Simulation summary

| compound | space group | case | theory | remark | ΔE$_{sub}$ [eV] |
|---|---|---|---|---|---|
| Mo$_{2}$RhTa$_{3}$ | #123 | substitutional W impurity at the Mo site, 1 out of 8 | r²SCAN | - | 0.25 |
| cubic BAs | F-43m | Cu substituting for B, 1 in 27 | HSE06 | doubtful: it includes the strain energy of another functional's geometry | 2.83 |
| Ba2CoTaO6 | Fm-3m | W substituting for Ta, 1 in 4 | AM05 | doubtful: it includes the strain energy of another functional's geometry | 2.30 |
| AsGaIn$_{7}$Sb$_{7}$ | #8 | substitutional P impurity at the Sb site (site 1 of 7), 1 out of 21 | r²SCAN | - | -0.12 |
| BaNi$_{3}$ | #194 | substitutional La impurity at the Ba site, 1 out of 8 | r²SCAN | - | -0.76 |
| HgMg$_{2}$S$_{3}$ | #43 | substitutional In impurity at the Hg site, 1 out of 4 | r²SCAN | - | 0.04 |
| Pb$_{6}$SSe$_{2}$Te$_{3}$ | #156 | substitutional Br impurity at the Se site (site 2 of 2), 1 out of 8 | r²SCAN | doubtful | -0.06 |
| Sc$_{5}$Si$_{3}$ | #193 | substitutional Y impurity at the Sc site (15-fold site), 1 out of 30 | r2SCAN+SOC | doubtful: it includes the strain energy of another functional's geometry | 0.17 |
| FeO$_{6}$Sn$_{2}$Zn | #146 | substitutional Ga impurity at the Fe site, 1 out of 4 | PBEsol | - | -1.28 |
| RhSn2 | I4/mcm | Re substituting for Sn, 1 in 16 | LDA | doubtful: it includes the strain energy of another functional's geometry | 3.21 |
| In2B5N7 | Cm | Al substituting for B (site 4 of 5), 1 in 15 | MACE-MPA-0 (machine-learned potential) | - | -0.67 |
| Al$_{3}$Pt$_{5}$ | #55 | substitutional Au impurity at the Pt site (next to 5 Al and 7 Pt), 1 out of 20 | TM | doubtful: it includes the strain energy of another functional's geometry | 1.08 |
| fergusonite LaNbO$_{4}$ | #15 | substitutional As impurity at the Nb site, 1 out of 4 | AM05 | doubtful: it includes the strain energy of another functional's geometry | 4.21 |
| Mo$_{3}$S$_{5}$Se$_{5}$Ta$_{2}$ | #1 | substitutional Sb impurity at the Mo site (next to 4 S and 2 Se), 1 out of 6 | rVV10 | - | 3.94 |
| Ni$_{6}$Se$_{2}$Sn | #8 | substitutional Bi impurity at the Sn site, 1 out of 4 | r²SCAN | - | 1.56 |
| TlCuS | P4/nmm | Pd substituting for Cu, 1 in 8 | optB88-vdW | doubtful: it includes the strain energy of another functional's geometry | 0.25 |